First-principles data

## CoSi₂/AlGaN₂(101̄0) Schottky contact
r2SCAN results
interface energy: 2.07 J/m²

## YAu/Ge(001) Schottky contact
r2SCAN results
interface energy: -0.22 J/m²